First-principles data

r2SCAN meta-GGA gives Be on Al's site next to a vacancy of As in zinc-blende AlAs (space group F-43m) (charge +2, C3v symmetry, local vibrational mode: the 2nd highest of 2 found about its light atoms, in a phonon gap) (remark: its lab check passed, but had no case like this) a harmonic wavenumber of 303 cm-1 and a harmonic wavenumber (64-site cell, one k-point) of 301 cm-1.

PBEsol on HSE06 geometries predicts that a complex of substitutional Mg and H at an interstitial site in cubic diamond (carbon) (charge 0, spin 1/2, about Cs symmetry, nucleus: C with 4 C at 1.50 to 1.55 Å, 2.33 Å from the atom with the most spin, mean of 2 alike) has an isotropic ¹³C hyperfine coupling a of 11.9 MHz, an axial ¹³C hyperfine coupling b (A∥ = a + 2b) of 2.59 MHz and a net spin on the atom (in its Voronoi cell) of 0.019 electrons.

HSE06 on r²SCAN+rVV10 geometries gives Sr/Ti co-doped zinc-blende GaN (25% Sr and 25% Ti, as fractions of cation sites) (σ = 0, single SQS configuration, Ga24Sr12Ti12N48) (remark: not checked against measurements) a highest filled level relative to the wurtzite phase's (aligned at the anions) of 0.32 eV and a lowest empty level relative to the wurtzite phase's (aligned at the anions) of -0.45 eV.

optB86b-vdW gives a 5-layer stack of H-MoTe2 in AbA BcB AbA CaC AbA stacking (site letters run upward through the stack, cations lowercase and anions uppercase) (remark: not checked against measurements) a valence band maximum relative to the vacuum above of -4.940 eV and a conduction band minimum relative to the vacuum above of -4.121 eV.

transition-state theory on r²SCAN+rVV10 predicts that the reaction C-C + HBr → C-Br + H-C of one molecule with one C-C bond in a-C:H network whose H atomic fraction is 36% (represented by C96H54) (representative 1.57 Å C–C bond, attacked C with 1 H + 3 C neighbours, leaving C with 4 C at 98°, 104°, 121° to the bond) (remark: not checked against measurements; the glass is a bond-switching model; the highest of 2 saddles; rough, as the saddle's unstable mode wasn't resolved; the product is barely a minimum; no tunnelling or back reaction) has a log10 of the prefactor in s⁻¹ (including the zero-point term, 25 °C) of 10.5, a log10 of the rate constant in s⁻¹ (once the molecule is beside the bond, 400 °C) of -9.0, a log10 of the rate per bond in s⁻¹ (in equilibrium with the gas at 1 bar, 400 °C) of -27.7, a log10 of the prefactor in s⁻¹ (including the zero-point term, 400 °C) of 11.5, a log10 of the rate constant in s⁻¹ (once the molecule is beside the bond, 900 °C) of 0.0 and a log10 of the rate per bond in s⁻¹ (in equilibrium with the gas at 1 bar, 900 °C) of -14.0.

transition-state theory with Eckart tunneling on r²SCAN-D4//ωB97X-D3(BJ) gives the gas-phase protolysis Pt(CH3)2(cod) + H2O2 → Pt(CH3)(OOH)(cod) + CH4 (cod: 1,5-cyclooctadiene) (remark: the same calculation in ωB97M-V missed its lab check on rates) a log10 of the rate constant in cm³ molecule⁻¹ s⁻¹ (100 °C, high-pressure limit) of -26.6, a log10 of the rate constant in cm³ molecule⁻¹ s⁻¹ (200 °C, high-pressure limit) of -24.2, a log10 of the rate constant in cm³ molecule⁻¹ s⁻¹ (300 °C, high-pressure limit) of -22.5 and a log10 of the rate constant in cm³ molecule⁻¹ s⁻¹ (400 °C, high-pressure limit) of -21.3.

r²SCAN+rVV10 gives one N2 molecule on free-standing monolayer h-BN with a 16-atom hole (four rings, fused as in pyrene) whose 10 rim atoms each carry one H (the relaxed defect's two sides differ, and one is called the upper, in its physisorption well on the upper side) a computed gap between the filled and empty levels at Γ (in a periodic sheet of 122 atoms) of 3.90 eV.

vdW-DF2 gives SiH3(NMe2) adsorbed on bare Cu(110) (coverage 0.93 per nm², intact) (remark: the same calculation in r2SCAN+rVV10 missed its lab check; at best metastable, as a reacted form is lower in r2SCAN+rVV10) an adsorption energy (negative if bound) of -0.70 eV.

harmonic transition-state theory on rev-vdW-DF2 predicts that the reaction SiI3OCH(CH3)2* → CH3CH(CH3)O* + SiI3* on Si-terminated C49-TiSi2(021) (axes a < c < b) (remark: this method missed its lab check on barriers; only an estimate, as no saddle converged; further bonds break past the saddle) has a log10 of the forward rate constant in s⁻¹ (200 °C) of 10.2, a log10 of the forward rate constant in s⁻¹ (300 °C) of 10.5, a log10 of the forward rate constant in s⁻¹ (400 °C) of 10.6 and a log10 of the reaction probability per collision from the gas (300 °C) of -1.0.

rev-vdW-DF2//r²SCAN+rVV10 gives mixed H/Br-terminated Ge(100)-(2×1), made from the one-H-per-dimer-atom surface by replacing 6.3 H per nm² with Br (1.28 nm² surface cell) (remark: r2SCAN+rVV10 missed its lab check on level shifts) a shift of the vacuum level from the unmodified surface (against the potential deep in the slab) of 1.13 eV.

r²SCAN ΔSCF on r²SCAN+rVV10 geometries gives a Ta atom (bonded to 5 N, and to N of the surface) of intact adsorbed Ta(NMe2)5 on bare cubic TaN(100), distorted (coverage 0.65 per nm²) (remark: its lab check passed, but had no case like this; the thin slab distorts; the surface is metastable, as it has a lower form; partly dissociated, with a bond stretched by over 18%; the slab is probably too thin, so it may be 0.4 eV off; its calibration, in a metal, may not carry over; less sure for a transition metal in a compound) a core-level Ta 4f7/2 binding energy (from the Fermi level, calibrated to one measured line) of 24.56 eV.

rev-vdW-DF2 on r²SCAN+rVV10 geometries predicts that one HCl molecule in GeSe2 in the amorphous state (most favorable site in one cell, center to nearest glass atom 3.51 Å before insertion, shortest contact after insertion 2.40 Å for H–Se) (remark: not checked against measurements; a learned potential made the glass) has a solution energy (from the free gas, negative if bound) of -0.48 eV.

rev-vdW-DF2 gives cleavage of SiH3Cl* into SiH2Cl* + H* on a TaSi2(10-12) slab terminated by Si and pre-covered by 7.9 CH3 per nm² (surface cell area 1.53 nm²) (remark: this method missed its lab check on clean surfaces' barriers; the surface itself rearranges; the layer has a lower arrangement that the search missed) a reverse activation barrier from the separately adsorbed products of 1.15 eV.

HSE06 hybrid DFT gives a complex of Ge at the La position and Y at the La position in hexagonal lanthanum(III) oxide (space group P-3m1) (charge 0, spin 1/2, about Cs symmetry, nucleus: La with 7 O at 2.37 to 2.83 Å, 3.87 Å from the atom with the most spin, mean of 2 alike) (remark: this charge is never the stable one) a net spin on the atom (in its Voronoi cell) of 0.004 electrons, a net d spin on the atom (in its PAW sphere) of 0.002 electrons and a net f spin on the atom (in its PAW sphere) of 0.001 electrons.

rev-vdW-DF2 predicts that CoH(PF3)4 adsorbed on silicon-terminated CoSi2(111) after deposition of 6.1 at./nm² of silicon (surface cell area 1.49 nm²) has a net Bader charge on the adsorbate of -0.15 e, a work function change on adsorption of -0.07 eV and a highest harmonic wavenumber of the adsorbate of 1933 cm-1.

PBEsol ΔSCF on r²SCAN+rVV10 geometries predicts that a Br atom (bonded to Ti of the surface; accepting an H bond from O) of reacted HBr (split into Br (on Ti) and H (on O)) on chlorinated rutile TiO2(110), with 2.6 terminal Cl and 2.6 bridging Cl per nm² (coverage 0.87 per nm²) (remark: its lab check passed, but had no case like this; other products may be lower) has a core-level Br 3d5/2 binding energy (from the vacuum level of the adsorbate-free surface, calibrated to one measured line) of 74.40 eV.

r2SCAN meta-GGA gives InGaZnO4 (R3m) with Ti on 25% of the Zn sites (3.1×10²¹ cm⁻³) (crystal with Ga and Zn in separate layers, periodic array of neutral dopants, at the undoped r2SCAN lattice, site symmetry m) (remark: not checked against measurements; another form is close in energy, and other methods may prefer it) a mean linear lattice strain if the cell were freed of 0.639 %, a lattice strain along c if the cell were freed of 0.476 %, a lattice strain perpendicular to c if the cell were freed of 0.721 %, a linear lattice strain per dopant density of 2.08 Å³ and a computed change in the band gap from the dopants' lattice strain alone of -0.070 eV.

r²SCAN on r²SCAN+rVV10 geometries gives a C atom (in a molecule with no bond to the surface; bonded to 3 H and O; one of 3 alike) of intact adsorbed SiMe(OMe)3 on α-cristobalite SiO2(101) with 4.9 Q³ silanols/nm² (at a coverage of 0.61/nm²) a Bader charge of C (ground state) of 0.46 e, a Bader charge of C (with the core hole, counting its charge) of -0.56 e, an adsorbate's gain of Bader electrons with the core hole (which overstates the charge transfer) of 0.06 and a range of the initial-state C 1s shifts over the like atoms (highest less lowest) of 0.12 eV.

r2SCAN meta-GGA gives a Zn atom (bonded to 4 O; 3.71 Å from the defect) at interstitial H (charge -1; as a hydroxyl; nearest metals Zn at 2.5 Å, Zn at 2.5 Å, Zn at 2.6 Å, Zn at 2.7 Å and In at 2.9 Å) in amorphous In-Zn oxide (In:Zn = 1:5) (remark: such values missed their lab check; a learned potential made the glass; it may ionize in a larger cell; metals trap two of the electrons, and in HSE06 such forms are almost never as stable as charge +1; includes a lasting rearrangement of the glass) a quadrupole coupling C_Q of ⁶⁷Zn of 14.9 MHz and a field-gradient asymmetry η of 0.70.

LC-ωPBE-D3(BJ)/SMD//B3LYP-D4 gives the splitting of the Ge–N bond of GeF3-NHGe(OH)3 (a molecular model of the oxidised surface of germanium nitride) on reaction with HCl in water (3 more waters included explicitly, 1 mol dm⁻³ etchant with its components already associated, proceeds associatively) (remark: this method missed its lab check; the change with temperature is unreliable; rough, as its top isn't a saddle) a log10 of the Eyring rate per bond in s⁻¹ (80 °C, 1 mol/L of preassociated etchant) of 5.1.

r²SCAN+rVV10 predicts that EtOH adsorbed on AlN(10-10), with one OH on each top Al and one H on each top N (coverage 1.08 per nm², intact) (remark: not checked against measurements; the surface is metastable, as it has a lower form) has an adsorption energy (negative if bound) of -0.74 eV.

HSE06-D3(BJ)//r²SCAN+rVV10 gives the ligand transfer F* + MoO2Cl2 → Cl* + MoO2FCl, which hands Cl to a top Zn atom (originally bonded to 4 F and 1 O) on surface-fluorinated wurtzite ZnO(10-10), θ(F) = 11.9 nm⁻² (1.34 nm² surface cell) (remark: not checked against measurements; other bonds change too; the surface is metastable, as it has a lower form) an adsorption energy before reaction (negative if bound) of -0.92 eV, a reaction energy (from the separated reactants to the separated products) of -0.52 eV and a reaction energy (from the separated reactants to the adsorbed products, before desorption) of -0.51 eV.

r²SCAN+rVV10 gives the reaction Si-O + CH3OH → Si-OCH3 + H-O of one molecule with one Si-O bond in amorphous SiO2 with one OH group per six Si atoms (Si36O75H6 model) (transition state of the reaction at one 1.63 Å bond chosen for a low-energy saddle point, where the Si under attack has 4 O neighbours and the leaving O has 2 Si, its other bond lying at 138° to this one) (remark: the glass is a bond-switching model) an imaginary wavenumber with the rest of the glass held still of 640 cm-1, a distance from the attacked Si to the leaving O of 2.05 Å, a distance from the attacked Si to the molecule's O of 1.74 Å, a distance from the molecule's O to the transferred H of 1.13 Å and a distance from the leaving O to the transferred H of 1.29 Å.

HSE06 hybrid DFT gives a complex of Y at the Hf position and H at an interstitial site in ordered Hf0.5Zr0.5O2 (space group Pc) (polar orthorhombic phase, Hf and Zr in alternate (001) planes, charge -1, spin 1/2, about C1 symmetry, nucleus: Y with 7 O at 2.16 to 2.38 Å and 1 H at 2.41 Å, part of the defect, 3.39 Å from the atom with the most spin) (remark: hardly checked against measurements for such a metal; this charge is never the stable one; the isotropic part lacks core polarization) an isotropic ⁸⁹Y hyperfine coupling a of 1.77 MHz and an axial ⁸⁹Y hyperfine coupling b (A∥ = a + 2b) of -0.57 MHz.

rev-vdW-DF2 on r²SCAN+rVV10 geometries gives the reaction Si-O + H2 → Si-H + H-O of one molecule with one Si-O bond in Zn2SiO4 in the amorphous state (single representative site, bond length 1.68 Å, nearest neighbors 4 O for the attacked Si and 1 Si and 3 Zn for the leaving O, whose other bonds lie at 87°, 108° and 108° to the breaking bond) (remark: barely checked against measurements; a learned potential made the glass; other bonds change too; probably about 0.2 eV too low, to judge by coupled cluster on molecules; the search is unsure in glasses with a metal; reducing the cations instead may be far more favourable; the highest of 2 saddles) a transition-state energy (relative to the free gas and the empty glass) of 2.32 eV and an activation barrier (from the molecule's lowest state beside the bond) of 2.15 eV.

PBEsol ΔSCF on r²SCAN+rVV10 geometries predicts that a surface Al atom (bonded to 3 O, and to F of the adsorbate; 0.2 Å above the adsorbate-free surface's top heavy atom) beside intact adsorbed CH2F2 on clean α-Al2O3(0001) slab (at a coverage of 0.73/nm²) (remark: its lab check passed, but had no case like this; its calibration, in a metal, may not carry over) has a core-level Al 2p3/2 binding energy (from the vacuum level of the adsorbate-free surface, calibrated to one measured line) of 78.84 eV.

transition-state theory on r²SCAN+rVV10 gives a single Pd adatom on bare GaAs(110) (remark: this method missed its lab check on barriers; it lies within the top layers, so is no ordinary adatom; the saddle lies beneath the surface) a rate per path of hopping in the second easiest direction (25 °C) of 6.4e-07 s⁻¹, a rate per path of hopping in the second easiest direction (100 °C) of 0.0031 s⁻¹, a rate per path of hopping in the second easiest direction (250 °C) of 48 s⁻¹ and a rate per path of hopping in the second easiest direction (400 °C) of 10000 s⁻¹.

GGA-PBEsol predicts that the band of the rock of CH3 bonded to N (the lower in wavenumber of 2 such; one mode per cell) at the reacting site after the step NMe2* → MeN=CH2* + H* (earlier: NMe2 is adsorbed alone) on bare Ru(0001) (1.0 nm² cell) (remark: not checked against measurements; the product may have lower forms) has an infrared intensity (per cell, field normal to the surface) of 0.0 km/mol.

r2SCAN meta-GGA predicts that Ar at a vacancy trap on the Pt sublattice of cubic platinum dialuminide (space group Fm-3m) (Ar coordinated by 8 Al) (remark: not checked against measurements; the lowest interstitial has a host atom off its site, which may take a high barrier to reach; in the undisturbed crystal it would dissolve less, bind to vacancies much more strongly and perhaps move faster) has a binding energy of interstitial Ar to the vacancy (positive if they attract, without zero-point energy) of 2.14 eV and a binding energy of interstitial Ar to the vacancy (positive if they attract, with zero-point energy) of 2.14 eV.

r²SCAN on HSE06 geometries predicts that Rh at the Si position in 3C-carborundum (3C polytype, charge 0, spin 1/2, about C3v symmetry, nucleus: C with 4 Si at 1.88 to 1.89 Å, 4.76 Å from the atom with the most spin, mean of 3 alike) has a net spin on the atom (in its Voronoi cell) of 0.015 electrons.

HSE06 on r²SCAN geometries predicts that an O atom (bonded to 3 In; 3.18 Å from the defect) at an O vacancy with one H 3.3 Å away (charge -1; as H on metal; the missing O was bonded to 3 In; the metals nearest to the vacant site are In at 1.4 Å, In at 1.9 Å, In at 2.3 Å, In at 3.1 Å and In at 3.8 Å) in In2O3 in the amorphous state (remark: such values missed their lab check; a learned potential made the glass; metals trap two of the electrons, and in HSE06 such forms are almost never as stable as charge +1) has a quadrupole coupling C_Q of ¹⁷O of 4.75 MHz.

r2SCAN meta-GGA predicts that a Si vacancy with added 3 H near the interface of SiO2 on 4H-SiC(11-20) (d = 2.3 Å into 4H-SiC from interface 1) (remark: one site in one model; the same calculation in HSE06 missed its lab check) has a transition level above valence band of 4H-SiC (0/-1) of 1.14 eV.